First-principles data

amorphous 2:1:1 indium-gallium-zinc oxide, O atom (bonded to 3 In; 3.04 Å from the defect) at interstitial H (charge -1; as H on metal; nearest metals Ga at 1.8 Å, In at 2.0 Å, Zn at 2.5 Å, In at 3.1 Å and Ga at 3.2 Å) / HSE06 on r2SCAN geometries (remark: such values missed their lab check; a learned potential made the glass; usually not the lowest form at this charge) / ¹⁷O quadrupole coupling constant (C_Q): 5.60 MHz
BN (F-43m), P on N's site, neutral / HSE06 / direction-independent on-site spring constant k of phosphorus: 50.7 eV/Å²
neutral Rh atom interacting with a second neutral Rh atom in vacuum, lowest electronic state found, head-on collision, by centre-of-mass energy / scalar-relativistic MP2 (remark: not checked against measurements; far from CCSD(T), as second order isn't enough) / distance of closest approach r_0 at E = 1 eV: 1.669 angstrom / distance of closest approach r_0 at E = 3 eV: 1.625 angstrom / distance of closest approach r_0 at E = 10 eV: 1.519 angstrom
tungsten (110) surface, bare before adsorption, with 7.1 × 10¹⁴ F atoms/cm² adsorbed, removal of one surface atom as WF4(g), 0.85 nm² cell / RPBE//r2SCAN+rVV10 (remark: not checked against measurements; an upper bound) / minimum removal energy over the sites sampled, any ligands coming from the surface: 5.28 eV
the reaction CH3OH* → CH2OH* + H* on Si-terminated tetragonal WSi2(112) / r2SCAN+rVV10//rev-vdW-DF2 (remark: not checked against measurements) / ΔE of reaction with adsorbates at infinite separation: -0.48 eV
Zr-substituted anatase TiO₂ (4 Zr on Ti sites per 8 formula units), one quasi-random cell, stress-free, space group P21 / PBEsol (remark: not checked against measurements) / calculated electronic band gap: 2.37 eV
neutral Cl atom interacting with a neutral Ti atom in vacuum, lowest electronic state found / scalar-relativistic r2SCAN / relative energy E_rel of the second-lowest vs. the lowest electronic configuration found at 1 Å: 0.19 eV / relative energy E_rel of the second-lowest vs. the lowest electronic configuration found at 1.1 Å: 0.06 eV / relative energy E_rel of the second-lowest vs. the lowest electronic configuration found at 1.2 Å: 0.52 eV / relative energy E_rel of the second-lowest vs. the lowest electronic configuration found at 1.3 Å: 0.67 eV / relative energy E_rel of the second-lowest vs. the lowest electronic configuration found at 1.4 Å: 0.65 eV / relative energy E_rel of the second-lowest vs. the lowest electronic configuration found at 1.5 Å: 0.50 eV
oxygen vacancy point defect in non-crystalline InGaZnO₄, 168-atom sample no. 7 / DD-PBE0 (remark: a learned potential made the glass; not checked against measurements; corrected for the glass's own relaxation) / activation energy for long-range migration out of the deepest trap site, charge +2: 1.57 eV
methylcyclopentadienyl (MeCp) adlayer on the (111) face of platinum, 1.69 nm² cell / rev-vdW-DF2 / work function Φ at 2.4 nm⁻²: 3.75 eV / mean Bader partial charge summed over each adsorbate, at 2.4 adsorbates per square nanometer: -0.03 e / work function Φ at 3.0 nm⁻²: 3.60 eV / mean Bader partial charge summed over each adsorbate, at 3.0 adsorbates per square nanometer: -0.06 e / work function Φ at 4.1 nm⁻²: 3.94 eV / mean Bader partial charge summed over each adsorbate, at 4.1 adsorbates per square nanometer: -0.06 e
the gas-phase dissociative ionization e⁻ + Ir(hfac)(CO) → Ir(hfac) + CO⁺ + 2 e⁻, hfac: hexafluoroacetylacetonato / r2SCAN-D4//ωB97X-D3(BJ) (remark: not checked against measurements) / thermochemical threshold at 0 K: 17.12 eV
rutile TiO₂, (100) film at -0.5% biaxial strain, space group Pnnm, the ideal rutile cell's axes / LDA (remark: not checked against measurements) / unit-cell edge length a: 4.582 angstrom / b: 4.529 angstrom / unit cell parameter c: 2.904 angstrom / cell volume divided by the number of formula units: 30.13 Å3
clean monoclinic HfO₂(-111) slab, S atom (in SH; bonded to H, and to Hf of the surface) of reacted H2S (split into SH (on Hf) and H (on O)), coverage 0.76 per nm² / r2SCAN ΔSCF on r2SCAN+rVV10 geometries (remark: its lab check passed, but had no case like this; other products may be lower) / S 2p3/2 binding energy (referenced to the vacuum level of the adsorbate-free surface, calibrated to one measured line): 166.77 eV